First-principles data

Calculations on Cd on Ga's site at the prismatic stacking fault on (11-20) in GaN [P63mc] (with a shift of 1/2[1-101], charge -1) with r²SCAN (remark: not checked against measurements) yield a ΔE<sub>seg</sub> (site adjacent to the fault plane, nearest position, negative = segregation favored) of -0.323 eV.
With r²SCAN, we obtain for Ti on Ir's site at the top of the slip by 1/6[11-2] on (111) in Ir [Fm-3m] (remark: not checked against measurements) a ΔE<sub>seg</sub> (site adjacent to the fault plane, nearest position, negative = segregation favored) of 0.012 eV, a segregation energy at the lowest-energy site near the fault (negative = bound) of -0.171 eV and a Δγ per 1% of sites (dilute random solution estimate) of -5.7 mJ/m².
Calculations on B replacing In at the I<sub>2</sub> fault, (0001) plane, in InN (indium nitride) [P6<sub>3</sub>mc] (q = 0) with HSE06 on r2SCAN geometries (remark: not checked against measurements; a lower structure may be missing) yield a ΔE<sub>seg</sub> (site adjacent to the fault plane, nearest position, negative = segregation favored) of 0.134 eV and a segregation energy at the lowest-energy site near the fault (negative = bound) of -0.007 eV.
Calculations on antimony on a gallium site at an antiphase domain boundary lying on (110) in GaP (gallium phosphide) [F-43m] (translated along the interface relative to the ideal geometry, total charge 0) with HSE06 on r2SCAN geometries (VASP) (remark: not checked against measurements; the reference site may not be converged) yield a ΔE<sub>seg</sub> (site adjacent to the fault plane, nearest position, negative = segregation favored) of -0.831 eV.
Calculations on Sn in place of one Rh atom 4.0 Å below the Rh(110) surface with r2SCAN+rVV10 on rescaled rev-vdW-DF2 geometries (remark: the same calculation in rev-vdW-DF2 missed its lab check on pure metals; reference state: run without spin, though it may be magnetic) yield a segregation energy relative to the equivalent site 5.2 Å below the surface (negative if this site is favored) of -0.08 eV.
Calculations on Sn_Si at the (4,1) SF on (0001) in SiC [P6<sub>3</sub>mc] (4H stacking, Zhdanov indices ordered towards the Si face, total charge 0 e) with r2SCAN (VASP) (remark: not checked against measurements) yield a ΔE<sub>seg</sub> = E(site nearest fault plane) − E(bulk hexagonal site) of 0.045 eV and a segregation energy at the most stable site near the fault (relative to the bulk hexagonal site, negative if bound) of 0.000 eV.
With r²SCAN, we obtain for Li_Al at the unstable stacking fault along the 1/6[11-2] slip path on (111) in Al [Fm-3m] (remark: not checked against measurements) a ΔE<sub>seg</sub> (site adjacent to the fault plane, nearest position, negative = segregation favored) of -0.029 eV and a Δγ per 1% of sites (dilute random solution estimate) of -1.4 mJ/m².
With RPBE on rescaled rev-vdW-DF2 geometries, we obtain for substitutional Hf at the Ir site 0.6 Å below the Si-terminated IrSi(011) surface (indexed with b < a < c, Hf off-site after relaxation) (remark: the same calculation in rev-vdW-DF2 missed its lab check on pure metals; reference state: a whole plane shifted sideways, so it may depend on the slab's size) a segregation energy relative to the equivalent site 3.5 Å below the surface (negative if this site is favored) of 0.24 eV.